DFT results

orthorhombic BaNiO₂ in Cmcm, temperature: 600, bands: hse06, carriers: holes, doping: 19; phonons at Γ and the response to a field (r2SCAN+U+rVV10); static dielectric constant used in AMSET: 22.7; effective polar optical phonon energy ħω_po: 30 meV
rhombohedral Tl₂CaSe₂ in R-3m, temperature: 600, bands: hse06, carriers: electrons, doping: 19; phonons at Γ and the response to a field (r2SCAN+rVV10); static dielectric constant used in AMSET: 16.3; effective polar optical phonon energy ħω_po: 20 meV
orthorhombic Cu₃Au₃Ta₂Se₈ in C222; phonons at Γ and the response to a field (r2SCAN); static dielectric constant used in AMSET: 7.5; effective polar optical phonon energy ħω_po: 16 meV
orthorhombic Ge₃TeSe₂ in Pnma, temperature: 600, bands: hse06, carriers: electrons, doping: 19; phonons at Γ and the response to a field (r2SCAN+rVV10); static dielectric constant used in AMSET: 20.1; effective polar optical phonon energy ħω_po: 23 meV
orthorhombic CBTSe in Ama2; phonons at Γ and the response to a field (r2SCAN+rVV10); static dielectric constant used in AMSET: 12.3; effective polar optical phonon energy ħω_po: 20 meV
HgCd7S16 in R-3, temperature: 900, bands: hse06, carriers: electrons, doping: 19; phonons at Γ and the response to a field (r2SCAN+rVV10); static dielectric constant used in AMSET: 14.0; effective polar optical phonon energy ħω_po: 23 meV
beta-Mg3As2 in P-3m1, temperature: 900, bands: hse06, carriers: electrons, doping: 19; phonons at Γ and the response to a field (r2SCAN+rVV10); static dielectric constant used in AMSET: 21.1; effective polar optical phonon energy ħω_po: 32 meV
NaInSb3As in Pnma, temperature: 300, bands: hse06, carriers: electrons, doping: 19; phonons at Γ and the response to a field (r2SCAN); static dielectric constant used in AMSET: 17.8; effective polar optical phonon energy ħω_po: 13 meV
AlSb in F-43m, temperature: 300, bands: hse06, carriers: electrons, doping: 19; phonons at Γ and the response to a field (r2SCAN+rVV10); static dielectric constant used in AMSET: 11.4; effective polar optical phonon energy ħω_po: 42 meV
CdIn6As4Se4 in F-43m, temperature: 600, bands: hse06, carriers: holes, doping: 19; phonons at Γ and the response to a field (r2SCAN+rVV10); static dielectric constant used in AMSET: 13.5; effective polar optical phonon energy ħω_po: 24 meV
Ag3TaTe4 in P-43m, temperature: 300, bands: hse06, carriers: holes, doping: 19; phonons at Γ and the response to a field (r2SCAN+rVV10); static dielectric constant used in AMSET: 7.2; effective polar optical phonon energy ħω_po: 13 meV
half-Heusler ZrCoBi, temperature: 900, bands: hse06, carriers: holes, doping: 19; phonons at Γ and the response to a field (r2SCAN); static dielectric constant used in AMSET: 28.2; effective polar optical phonon energy ħω_po: 33 meV
monoclinic barium diselenide in C2/c, temperature: 600, bands: hse06, carriers: electrons, doping: 19; phonons at Γ and the response to a field (r2SCAN+rVV10); static dielectric constant used in AMSET: 10.8; effective polar optical phonon energy ħω_po: 16 meV
trigonal gallium telluride in P-3m1, temperature: 600, bands: hse06, carriers: holes, doping: 19; phonons at Γ and the response to a field (r2SCAN+rVV10); static dielectric constant used in AMSET: 10.7; effective polar optical phonon energy ħω_po: 25 meV
orthorhombic zinc monoarsenide in Pbca, temperature: 900, bands: hse06, carriers: holes, doping: 19; phonons at Γ and the response to a field (r2SCAN); static dielectric constant used in AMSET: 23.0; effective polar optical phonon energy ħω_po: 20 meV
tetragonal Hg₂SiTe₄ in I-4, temperature: 600, bands: hse06, carriers: electrons, doping: 19; phonons at Γ and the response to a field (r2SCAN+rVV10); static dielectric constant used in AMSET: 17.3; effective polar optical phonon energy ħω_po: 12 meV
Ca3Sb2 in P-3m1, temperature: 900, bands: hse06, carriers: holes, doping: 19; phonons at Γ and the response to a field (r2SCAN); static dielectric constant used in AMSET: 14.6; effective polar optical phonon energy ħω_po: 23 meV
trigonal Ca₃Cu₂Zn₂P₄ in P-3m1, temperature: 300, bands: hse06, carriers: electrons, doping: 19; phonons at Γ and the response to a field (r2SCAN); static dielectric constant used in AMSET: 18.0; effective polar optical phonon energy ħω_po: 37 meV
rhombohedral HgZnTe₂ in R3m, temperature: 600, bands: hse06, carriers: holes, doping: 19; phonons at Γ and the response to a field (r2SCAN); static dielectric constant used in AMSET: 16.3; effective polar optical phonon energy ħω_po: 14 meV
trigonal CsNa₂Sn₃Sb₃ in P3m1, temperature: 600, bands: hse06, carriers: electrons, doping: 19; phonons at Γ and the response to a field (r2SCAN+rVV10); static dielectric constant used in AMSET: 14.0; effective polar optical phonon energy ħω_po: 15 meV
K4Sn2Sb2BrCl in R3m, temperature: 600, bands: hse06, carriers: electrons, doping: 19; phonons at Γ and the response to a field (r2SCAN+rVV10); static dielectric constant used in AMSET: 9.0; effective polar optical phonon energy ħω_po: 20 meV
tetragonal IrZnIn₂ in P4₂/mnm, temperature: 600, bands: hse06, carriers: holes, doping: 19; phonons at Γ and the response to a field (r2SCAN); static dielectric constant used in AMSET: 27.3; effective polar optical phonon energy ħω_po: 21 meV
monoclinic LiAg₃Ni₂O₆ in C2/m, temperature: 600, bands: hse06, carriers: electrons, doping: 19; phonons at Γ and the response to a field (r2SCAN+U); static dielectric constant used in AMSET: 15.1; effective polar optical phonon energy ħω_po: 40 meV
2H-molybdenum ditelluride; phonons at Γ and the response to a field (r2SCAN+rVV10); static dielectric constant used in AMSET: 16.6; effective polar optical phonon energy ħω_po: 32 meV